Relaxed structures from a DFT study of Au on Ga's site in InGaAs2 (P-4m2)

They can include metastable forms and reference structures, such as a clean host or a free molecule. Learned potentials proposed many of the starting structures, and made any amorphous part.

A periodic cell (As128AuGa63In64, charge -1, net moment 1 μB), relaxed in HSE06:
256
Lattice="-16.6389 0 11.8529 16.6389 0 11.8529 0 16.6389 -11.8529" pbc="T T T"
As 0.001 14.543 -10.25
Ga -2.08 14.559 -8.889
As 2.079 16.541 -7.585
In 0.027 16.621 -5.984
In 4.131 16.621 -5.984
In 0.002 8.306 -5.915
In -0.002 12.47 -5.923
In -4.163 16.634 -5.932
As 0.005 6.231 -4.311
As -4.162 10.399 -4.333
As -0.003 10.391 -4.326
As 4.161 10.391 -4.326
As -8.32 14.558 -4.329
As -4.162 14.556 -4.333
As -0.004 14.56 -4.342
As 4.162 14.56 -4.342
As 8.32 14.556 -4.333
Ga -2.083 6.236 -2.954
Ga -6.24 10.4 -2.963
Ga -2.083 10.396 -2.962
Ga 2.079 10.392 -2.958
Ga 6.241 10.396 -2.962
Ga -10.397 14.563 -2.955
Ga -6.237 14.557 -2.964
Ga -2.076 14.556 -2.971
Ga 2.079 14.557 -2.98
Ga 6.235 14.556 -2.971
Ga 10.395 14.557 -2.964
Ga 2.079 6.218 -2.924
As -2.084 8.321 -1.593
As 2.079 8.319 -1.584
As -6.239 12.478 -1.593
As -2.082 12.48 -1.597
As 2.079 12.481 -1.6
As 6.24 12.48 -1.598
As -10.4 16.636 -1.584
In -8.322 8.319 0.001
In -4.162 8.32 0.004
In -0.006 8.322 0.006
In 4.164 8.322 0.006
In 8.32 8.32 0.004
In -12.474 12.477 0.006
In -8.319 12.48 0.004
In -4.158 12.48 0.001
In -0.001 12.486 -0.004
In 4.159 12.485 -0.004
In 8.316 12.48 0.001
In 12.477 12.48 0.004
In -0.02 0.029 0.057
In -0.019 4.131 0.059
In 4.178 4.13 0.059
As -4.237 2.08 1.585
As -8.329 6.235 1.592
As -4.166 6.24 1.596
As 8.324 6.24 1.596
As 0.001 6.255 1.603
As 4.157 6.256 1.603
As -12.481 10.387 1.594
As -8.322 10.397 1.598
As -4.159 10.402 1.598
As 0 10.412 1.594
As 4.158 10.412 1.594
As 8.317 10.402 1.598
As 12.48 10.397 1.598
As -12.481 14.543 1.602
As -8.315 14.559 1.596
As -4.152 14.564 1.592
As 0.002 14.569 1.589
As 4.156 14.569 1.589
As 8.31 14.564 1.592
As 12.473 14.559 1.596
As -0.098 2.079 1.66
As 4.256 2.079 1.66
Ga -2.166 2.08 2.939
Au 2.079 2.08 2.966
Ga -6.247 6.236 2.96
Ga -2.08 6.24 2.964
Ga 6.239 6.24 2.964
Ga 2.079 6.326 2.989
Ga -10.404 10.393 2.967
Ga -6.24 10.4 2.964
Ga -2.076 10.406 2.967
Ga 2.079 10.448 2.966
Ga 6.234 10.406 2.967
Ga 10.399 10.4 2.964
Ga -14.56 14.474 2.987
Ga -10.4 14.56 2.964
Ga -6.234 14.564 2.96
Ga -2.074 14.566 2.963
Ga 2.079 14.582 2.963
Ga 6.232 14.566 2.963
Ga 10.392 14.564 2.96
As -2.097 0.002 4.324
As -6.253 4.159 4.333
As -2.096 4.158 4.324
As 6.254 4.158 4.324
As 2.079 4.258 4.268
As -10.405 8.311 4.335
As -6.243 8.318 4.329
As -2.081 8.325 4.331
As 6.239 8.325 4.331
As 10.401 8.318 4.329
As 2.079 8.397 4.342
As -14.56 12.404 4.342
As -10.4 12.474 4.331
As -6.238 12.481 4.329
As -2.076 12.488 4.335
As 2.079 12.516 4.338
As 6.234 12.488 4.335
As 10.396 12.481 4.329
As 14.558 12.474 4.331
In -8.326 0 5.931
In -12.483 4.154 5.944
In -8.326 4.16 5.931
In -4.163 4.166 5.921
In 0.028 4.18 5.869
In 4.13 4.18 5.869
In 8.321 4.166 5.921
In 12.484 4.16 5.931
In -12.482 8.306 5.938
In -8.321 8.317 5.926
In -4.161 8.321 5.923
In -0.002 8.329 5.93
In 4.16 8.329 5.93
In 8.319 8.321 5.923
In 12.479 8.317 5.926
In -12.479 12.47 5.93
In -8.32 12.478 5.923
In -4.16 12.482 5.926
In 0.001 12.494 5.938
In 4.157 12.494 5.938
In 8.318 12.482 5.926
In 12.478 12.478 5.923
In -8.318 16.634 5.921
As -12.485 2.08 7.546
As -8.322 2.08 7.527
As -4.159 2.08 7.511
As 0.011 2.081 7.462
As 4.147 2.081 7.462
As 8.318 2.08 7.511
As 12.48 2.08 7.527
As -12.485 6.231 7.542
As -8.321 6.241 7.525
As -4.162 6.243 7.52
As -0.005 6.24 7.511
As 4.163 6.24 7.511
As 8.32 6.243 7.52
As 12.479 6.241 7.525
As -8.319 10.399 7.52
As -4.162 10.401 7.52
As -0.003 10.409 7.527
As 4.161 10.409 7.527
As 8.32 10.401 7.52
As -4.16 14.558 7.524
As 0.004 14.568 7.542
As 4.154 14.568 7.542
Ga 2.079 2.08 8.845
Ga -14.56 2.08 8.935
Ga -10.397 2.08 8.907
Ga -6.233 2.08 8.885
Ga -2.059 2.08 8.851
Ga 6.217 2.08 8.851
Ga 10.391 2.08 8.885
Ga 14.555 2.08 8.907
Ga -10.397 6.236 8.899
Ga -6.237 6.242 8.889
Ga -2.077 6.243 8.882
Ga 2.079 6.243 8.873
Ga 6.235 6.243 8.882
Ga 10.395 6.242 8.889
Ga -6.24 10.4 8.89
Ga -2.083 10.403 8.891
Ga 2.079 10.407 8.895
Ga 6.241 10.403 8.891
Ga -2.084 14.563 8.898
Ga 2.079 14.581 8.928
As -2.072 0.006 10.238
As 2.079 0.005 10.234
As 6.23 0.006 10.238
As -2.072 4.155 10.238
As 2.079 4.155 10.234
As 6.23 4.155 10.238
As -6.231 -0.002 10.253
As 10.39 -0.001 10.253
As -14.56 4.148 10.318
As -10.401 4.163 10.269
As -6.231 4.162 10.253
As 10.39 4.162 10.253
As 14.559 4.163 10.269
As -10.397 8.321 10.26
As -6.239 8.321 10.26
As -2.082 8.32 10.256
As 2.079 8.318 10.253
As 6.24 8.32 10.256
As 10.398 8.321 10.26
As -6.241 12.478 10.26
As -2.084 12.478 10.26
As 2.079 12.481 10.269
As 6.242 12.478 10.26
As -2.081 16.636 10.269
In -8.311 -0.001 11.85
In -4.146 0.003 11.842
In 0.005 0.004 11.836
In 4.153 0.004 11.836
In 8.304 0.003 11.842
In 12.469 -0.001 11.85
In -8.311 4.161 11.849
In -4.146 4.158 11.842
In 0.005 4.157 11.836
In 4.153 4.157 11.836
In 8.304 4.158 11.842
In 12.469 4.161 11.849
In -0.001 8.314 11.849
In 4.159 8.314 11.849
In -12.46 0.029 11.91
In -4.158 8.319 11.854
In -0.006 12.477 11.859
As -8.244 2.08 13.438
As -4.124 2.08 13.442
As 0.01 2.08 13.439
As 4.148 2.08 13.439
As 8.282 2.08 13.442
As -4.152 6.235 13.445
As 0.002 6.23 13.442
As 4.156 6.23 13.442
As 0 10.387 13.447
Ga -10.314 2.08 14.792
Ga -6.192 2.08 14.814
Ga -2.058 2.08 14.817
Ga 2.079 2.08 14.816
Ga 6.216 2.08 14.817
Ga 10.35 2.08 14.814
Ga -6.234 6.236 14.813
Ga -2.074 6.233 14.816
Ga 2.079 6.217 14.816
Ga 6.232 6.233 14.816
Ga -2.076 10.393 14.82
Ga 2.079 10.352 14.819
As -10.384 0.002 16.177
As -6.228 0.001 16.186
As -2.071 0.004 16.191
As 2.079 0.011 16.194
As 6.229 0.004 16.191
As 10.386 0.001 16.186
As 2.079 4.149 16.194
As -6.228 4.159 16.186
As -2.071 4.157 16.191
As 6.229 4.157 16.191
As -2.076 8.311 16.188
As 2.079 8.284 16.191
In -4.154 0 17.784
In 0.003 0.006 17.796
In 4.156 0.007 17.797
In 0.003 4.154 17.796
As 0.004 2.08 19.399
As 2.079 0.012 22.171

A periodic cell (As128AuGa63In64), relaxed in DD-r2SCAN (8% exact exchange):
256
Lattice="-16.578 0 11.8196 16.578 0 11.8196 0 16.578 -11.8196" pbc="T T T"
As -0.008 14.469 -10.218
As 2.071 16.454 -7.613
As -2.109 16.571 -7.511
In 0.014 16.571 -5.991
In 4.129 16.571 -5.991
In 0.002 8.27 -5.897
In -0.007 12.417 -5.911
In -4.166 16.569 -5.907
As 0.007 6.205 -4.288
As -4.148 10.359 -4.317
As -0.003 10.35 -4.311
As 4.146 10.35 -4.311
As -8.298 14.51 -4.303
As -4.153 14.498 -4.317
As 0.003 14.512 -4.349
As 4.14 14.512 -4.349
As 8.296 14.498 -4.317
Ga -6.217 10.361 -2.955
Ga -2.077 10.363 -2.957
Ga 2.072 10.361 -2.954
Ga -6.219 14.502 -2.952
Ga -2.068 14.512 -2.976
Ga 2.072 14.511 -2.982
Ga 6.211 14.512 -2.976
Ga 10.362 14.502 -2.952
Ga -2.067 6.212 -2.934
Ga 2.072 6.2 -2.909
Ga -10.368 14.51 -2.934
As -2.081 8.296 -1.592
As 2.072 8.295 -1.583
As -6.215 12.431 -1.592
As -2.069 12.442 -1.607
As 2.072 12.443 -1.608
As 6.212 12.442 -1.607
As -6.206 16.576 -1.598
As 10.35 16.576 -1.598
In -4.15 8.295 0.005
In -0.01 8.31 -0.003
In 4.153 8.31 -0.003
In 8.294 8.295 0.005
In -8.284 12.428 0.005
In -4.138 12.439 -0.004
In 0 12.449 -0.01
In 4.143 12.449 -0.01
In 8.281 12.44 -0.004
In 12.428 12.428 0.005
In -8.273 16.571 0.001
In 12.416 16.571 0.001
In -0.008 0.015 0.081
In -0.008 4.13 0.081
In 4.151 4.13 0.081
As -4.239 2.072 1.582
As -8.303 6.21 1.589
As -4.158 6.222 1.596
As 8.301 6.222 1.596
As -0.008 6.253 1.601
As 4.151 6.253 1.601
As -12.434 10.339 1.592
As -8.292 10.353 1.595
As -4.143 10.369 1.595
As -0.001 10.384 1.592
As 4.144 10.384 1.592
As 8.286 10.369 1.595
As 12.435 10.353 1.595
As -12.427 14.469 1.601
As -8.277 14.5 1.596
As -4.131 14.512 1.589
As 0.004 14.52 1.586
As 4.139 14.52 1.586
As 8.275 14.512 1.589
As 12.42 14.5 1.596
As -0.125 2.072 1.703
As 4.268 2.072 1.704
Ga -2.205 2.072 2.958
Au 2.071 2.072 2.955
Ga -6.232 6.214 2.953
Ga -2.085 6.229 2.955
Ga 6.228 6.229 2.955
Ga 2.072 6.349 2.952
Ga -10.365 10.346 2.957
Ga -6.217 10.361 2.955
Ga -2.07 10.376 2.957
Ga 2.072 10.423 2.952
Ga 6.213 10.376 2.957
Ga 10.361 10.361 2.955
Ga -14.506 14.373 2.952
Ga -10.35 14.494 2.955
Ga -6.202 14.508 2.953
Ga -2.062 14.516 2.955
Ga 2.072 14.534 2.954
Ga 6.206 14.516 2.955
Ga 10.345 14.509 2.953
Ga 14.493 14.494 2.955
As 2.071 4.269 4.207
As -6.24 4.145 4.318
As -2.109 4.151 4.309
As 6.253 4.151 4.309
As -10.368 8.275 4.321
As -6.225 8.287 4.315
As -2.079 8.302 4.314
As 6.222 8.302 4.314
As 10.369 8.287 4.315
As 2.072 8.382 4.329
As -14.506 12.34 4.329
As -10.356 12.421 4.314
As -6.209 12.436 4.315
As -2.066 12.447 4.321
As 6.21 12.447 4.321
As 10.353 12.436 4.315
As 14.499 12.421 4.314
As 2.072 12.477 4.324
As -10.325 16.571 4.309
In 0.014 4.151 5.829
In 4.129 4.151 5.829
In -8.305 0.001 5.92
In -12.44 4.137 5.93
In -8.305 4.143 5.92
In 12.448 4.143 5.92
In -4.166 4.154 5.913
In 8.309 4.154 5.913
In -12.437 8.27 5.923
In -8.296 8.282 5.914
In -4.151 8.294 5.906
In -0.007 8.306 5.909
In 4.151 8.306 5.909
In 8.294 8.294 5.906
In 12.439 8.282 5.914
In -12.427 12.417 5.909
In -8.284 12.428 5.906
In -4.139 12.44 5.914
In 8.282 12.441 5.914
In 12.427 12.428 5.906
In 0.002 12.452 5.923
In 4.141 12.452 5.923
In -8.269 16.569 5.913
As 0.014 2.072 7.431
As 4.129 2.072 7.431
As -12.442 2.072 7.536
As -8.3 2.072 7.518
As -4.151 2.072 7.493
As 8.294 2.072 7.493
As 12.443 2.072 7.518
As -12.442 6.205 7.531
As -8.298 6.213 7.517
As -4.153 6.225 7.502
As 0.003 6.21 7.47
As 4.14 6.21 7.47
As 8.296 6.225 7.502
As 12.442 6.213 7.517
As -8.287 10.359 7.502
As -4.148 10.364 7.502
As -0.003 10.372 7.508
As 4.146 10.372 7.508
As 8.291 10.364 7.502
As -4.136 14.51 7.517
As 0.007 14.518 7.531
As 4.136 14.518 7.531
Ga -2.056 2.072 8.819
Ga 2.072 2.072 8.814
Ga 6.199 2.072 8.819
Ga -2.068 6.21 8.844
Ga 2.072 6.211 8.837
Ga 6.211 6.21 8.844
Ga -14.506 2.072 8.916
Ga -10.367 2.072 8.892
Ga -6.217 2.072 8.864
Ga 10.36 2.072 8.864
Ga 14.51 2.072 8.892
Ga -10.368 6.212 8.886
Ga -6.219 6.221 8.867
Ga 10.362 6.221 8.867
Ga -10.358 10.363 8.862
Ga -6.217 10.361 8.865
Ga -2.077 10.36 8.862
Ga 2.072 10.362 8.866
Ga 6.22 10.36 8.862
Ga -2.067 14.51 8.886
Ga 2.072 14.523 8.911
As -2.061 0.008 10.199
As 2.072 0.008 10.194
As 6.204 0.008 10.198
As -6.206 4.147 10.222
As -2.061 4.136 10.199
As 2.072 4.137 10.194
As 6.204 4.136 10.199
As 10.35 4.147 10.222
As -10.354 8.296 10.228
As -6.215 8.292 10.228
As -2.069 8.28 10.213
As 2.072 8.279 10.212
As 6.212 8.28 10.213
As 10.358 8.292 10.228
As -6.22 12.431 10.228
As -2.081 12.426 10.228
As 2.072 12.428 10.237
As 6.224 12.426 10.228
As -10.369 0.004 10.259
As -14.506 4.129 10.299
As -10.369 4.141 10.259
As 14.512 4.141 10.259
In -4.127 0.003 11.807
In 0.007 0.006 11.8
In 4.136 0.006 11.8
In 8.27 0.003 11.807
In -4.127 4.142 11.807
In 0.007 4.139 11.8
In 4.136 4.139 11.8
In 8.27 4.142 11.807
In -8.273 4.151 11.821
In 12.416 4.151 11.821
In -4.138 8.283 11.815
In 0 8.274 11.81
In 4.143 8.274 11.81
In 8.281 8.283 11.815
In -0.01 12.412 11.817
In 4.153 12.412 11.817
In -12.427 0.015 11.901
As -8.196 2.072 13.401
As -4.102 2.072 13.406
As 0.013 2.072 13.403
As 4.131 2.072 13.403
As 8.245 2.072 13.406
As -4.131 6.21 13.409
As 0.004 6.202 13.406
As 4.139 6.202 13.406
As -0.001 10.339 13.411
Ga -10.23 2.072 14.777
Ga -6.156 2.072 14.777
Ga -2.045 2.072 14.776
Ga 2.072 2.072 14.775
Ga 6.188 2.072 14.776
Ga 10.299 2.072 14.777
Ga -6.202 6.214 14.773
Ga -2.062 6.206 14.775
Ga 2.072 6.189 14.774
Ga 6.206 6.206 14.775
Ga -2.07 10.346 14.777
Ga 2.072 10.299 14.772
As -6.195 0 16.138
As -2.059 0.005 16.144
As 2.072 0.013 16.146
As 6.202 0.005 16.144
As 10.338 0 16.138
As -6.195 4.145 16.138
As -2.059 4.14 16.144
As 2.072 4.131 16.146
As 6.202 4.14 16.144
As 2.072 8.245 16.144
As -2.066 8.275 16.141
In -4.13 0.001 17.74
In 0.005 0.008 17.75
In 4.138 0.008 17.75
In 0.005 4.137 17.75
As 0.007 2.072 19.355
As -2.066 0.004 22.079
As 2.072 0.015 22.119

A periodic cell (As128AuGa63In64, charge -1, net moment 1 μB), relaxed in DD-r2SCAN (8% exact exchange):
256
Lattice="-16.578 0 11.8196 16.578 0 11.8196 0 16.578 -11.8196" pbc="T T T"
As 0.001 14.49 -10.217
Ga -2.072 14.506 -8.864
As 2.072 16.477 -7.565
In 0.027 16.559 -5.967
In 4.116 16.559 -5.967
In 0.002 8.275 -5.898
In -0.002 12.424 -5.906
In -4.147 16.572 -5.915
As 0.005 6.208 -4.295
As -4.146 10.36 -4.317
As -0.002 10.352 -4.31
As 4.146 10.352 -4.31
As -8.29 14.504 -4.313
As -4.147 14.502 -4.318
As -0.005 14.506 -4.326
As 4.148 14.506 -4.326
As 8.29 14.502 -4.318
Ga -6.217 10.361 -2.955
Ga -2.075 10.358 -2.953
Ga 6.219 10.358 -2.953
Ga -6.214 14.503 -2.956
Ga -2.069 14.503 -2.963
Ga 2.072 14.503 -2.972
Ga 6.212 14.503 -2.963
Ga 10.357 14.503 -2.956
Ga -2.076 6.213 -2.947
Ga 2.072 6.196 -2.916
Ga 2.072 10.354 -2.95
Ga -10.359 14.509 -2.947
As -2.076 8.291 -1.592
As 2.072 8.288 -1.583
As -6.216 12.432 -1.592
As -2.074 12.434 -1.597
As 2.072 12.435 -1.599
As 6.218 12.434 -1.597
As -10.362 16.574 -1.584
As -6.208 16.576 -1.599
As 10.352 16.576 -1.599
In -8.292 8.288 0.001
In -4.147 8.289 0.004
In -0.006 8.291 0.006
In 4.15 8.291 0.006
In 8.29 8.289 0.004
In -12.429 12.431 0.006
In -8.288 12.434 0.004
In -4.143 12.434 0.001
In -0.001 12.44 -0.004
In 4.144 12.44 -0.004
In 8.286 12.434 0.001
In 12.431 12.434 0.004
In -0.02 0.028 0.057
In -0.02 4.117 0.057
In 4.163 4.117 0.057
As -4.224 2.072 1.584
As -8.298 6.212 1.591
As -4.15 6.217 1.595
As 0.002 6.233 1.602
As 4.142 6.233 1.602
As 8.294 6.217 1.595
As -12.435 10.348 1.594
As -8.292 10.359 1.597
As -4.143 10.364 1.597
As 0 10.374 1.594
As 4.143 10.374 1.594
As 8.286 10.364 1.597
As 12.435 10.359 1.597
As -12.436 14.49 1.602
As -8.284 14.506 1.595
As -4.137 14.511 1.591
As 0.003 14.516 1.588
As 4.141 14.516 1.588
As 8.28 14.511 1.591
As 12.428 14.506 1.595
As -0.102 2.072 1.655
As 4.245 2.072 1.655
Ga -2.16 2.072 2.93
Au 2.072 2.072 2.955
Ga -6.224 6.212 2.951
Ga -2.072 6.216 2.955
Ga 6.216 6.216 2.955
Ga 2.072 6.304 2.981
Ga -10.366 10.355 2.959
Ga -6.217 10.361 2.955
Ga -2.068 10.368 2.959
Ga 2.072 10.411 2.958
Ga 6.212 10.368 2.959
Ga 10.361 10.361 2.955
Ga -14.506 14.419 2.98
Ga -10.362 14.506 2.955
Ga -6.211 14.51 2.951
Ga -2.066 14.513 2.955
Ga 2.072 14.53 2.955
Ga 6.209 14.513 2.955
Ga 10.354 14.51 2.951
As -2.089 0.002 4.308
As -6.23 4.144 4.317
As -2.089 4.142 4.308
As 6.232 4.142 4.308
As 2.072 4.245 4.255
As -10.367 8.281 4.319
As -6.22 8.287 4.313
As -2.073 8.294 4.315
As 6.216 8.294 4.315
As 10.363 8.287 4.313
As 2.072 8.368 4.326
As -14.506 12.355 4.326
As -10.362 12.428 4.315
As -6.215 12.436 4.313
As -2.068 12.442 4.319
As 6.211 12.442 4.319
As 10.358 12.435 4.313
As 14.505 12.428 4.315
As 2.072 12.471 4.322
In -8.296 0 5.915
In -12.438 4.139 5.927
In -8.296 4.145 5.915
In 12.439 4.145 5.915
In -4.147 4.15 5.904
In 0.027 4.164 5.853
In 4.116 4.164 5.853
In 8.291 4.15 5.904
In -12.436 8.275 5.921
In -8.29 8.287 5.909
In -4.145 8.291 5.906
In -0.002 8.299 5.914
In 4.145 8.299 5.914
In 8.288 8.291 5.906
In 12.434 8.287 5.909
In -12.433 12.424 5.914
In -8.29 12.432 5.906
In -4.144 12.436 5.909
In 0.002 12.448 5.921
In 4.142 12.448 5.921
In 8.288 12.436 5.909
In 12.433 12.432 5.906
In -8.287 16.572 5.904
As 0.011 2.072 7.444
As 4.132 2.072 7.444
As -12.439 2.072 7.529
As -8.291 2.072 7.509
As -4.144 2.072 7.493
As 8.288 2.072 7.493
As 12.434 2.072 7.509
As -12.439 6.208 7.525
As -8.29 6.218 7.507
As -4.147 6.22 7.502
As -0.005 6.217 7.494
As 4.148 6.217 7.494
As 8.29 6.22 7.502
As 12.433 6.218 7.507
As -8.288 10.36 7.502
As -4.147 10.362 7.502
As -0.002 10.37 7.509
As 4.146 10.37 7.509
As 8.29 10.362 7.503
As -4.145 14.504 7.507
As 0.005 14.514 7.524
As 4.139 14.514 7.524
Ga -2.052 2.072 8.826
Ga 2.072 2.072 8.819
Ga 6.195 2.072 8.826
Ga 2.072 6.22 8.848
Ga -14.506 2.072 8.91
Ga -10.359 2.072 8.882
Ga -6.21 2.072 8.86
Ga 10.354 2.072 8.86
Ga 14.502 2.072 8.882
Ga -10.359 6.213 8.873
Ga -6.214 6.219 8.863
Ga -2.069 6.22 8.857
Ga 6.212 6.22 8.857
Ga 10.357 6.219 8.863
Ga -6.217 10.361 8.865
Ga -2.075 10.365 8.866
Ga 2.072 10.368 8.87
Ga 6.219 10.365 8.866
Ga -2.076 14.509 8.873
Ga 2.072 14.527 8.904
As -2.064 0.005 10.205
As 2.072 0.005 10.201
As 6.208 0.005 10.205
As -10.362 4.149 10.236
As -6.208 4.146 10.22
As -2.064 4.139 10.205
As 2.072 4.139 10.201
As 6.208 4.139 10.205
As 10.352 4.146 10.221
As 14.505 4.149 10.236
As -10.358 8.291 10.228
As -6.216 8.29 10.227
As -2.074 8.289 10.223
As 2.072 8.288 10.22
As 6.218 8.289 10.223
As 10.36 8.29 10.227
As -6.218 12.432 10.227
As -2.076 12.432 10.228
As 2.072 12.434 10.237
As 6.22 12.432 10.228
As -2.073 16.574 10.236
As -14.506 4.133 10.286
In -8.28 -0.001 11.816
In -4.131 0.002 11.808
In 0.006 0.004 11.803
In 4.138 0.004 11.803
In 8.274 0.002 11.808
In 12.423 -0.001 11.816
In -8.28 4.146 11.816
In -4.131 4.142 11.808
In 0.006 4.141 11.803
In 4.138 4.141 11.803
In 8.274 4.142 11.808
In 12.423 4.146 11.816
In -4.143 8.288 11.821
In -0.001 8.283 11.815
In 4.144 8.283 11.815
In -0.006 12.431 11.826
In -12.415 0.028 11.877
As -8.211 2.072 13.404
As -4.107 2.072 13.407
As 0.011 2.072 13.405
As 4.132 2.072 13.405
As 8.251 2.072 13.407
As -4.137 6.212 13.41
As 0.003 6.207 13.408
As 4.141 6.207 13.408
As 0 10.348 13.413
Ga -10.274 2.072 14.749
Ga -6.167 2.072 14.772
Ga -2.049 2.072 14.775
Ga 2.072 2.072 14.775
Ga 6.192 2.072 14.775
Ga 10.311 2.072 14.772
Ga -6.211 6.212 14.771
Ga -2.066 6.21 14.775
Ga 2.072 6.193 14.774
Ga 6.209 6.21 14.775
Ga 2.072 10.312 14.778
Ga -2.068 10.355 14.778
As -10.346 0.002 16.127
As -6.204 0.001 16.136
As -2.063 0.003 16.142
As 2.072 0.012 16.145
As 6.206 0.003 16.142
As 10.348 0.001 16.136
As -6.204 4.144 16.136
As -2.063 4.141 16.142
As 2.072 4.133 16.145
As 6.206 4.141 16.142
As -2.068 8.281 16.139
As 2.072 8.251 16.142
In -4.139 0 17.734
In 0.003 0.006 17.747
In 4.14 0.006 17.747
In 0.003 4.139 17.747
As 0.005 2.072 19.348
As 2.072 0.012 22.105
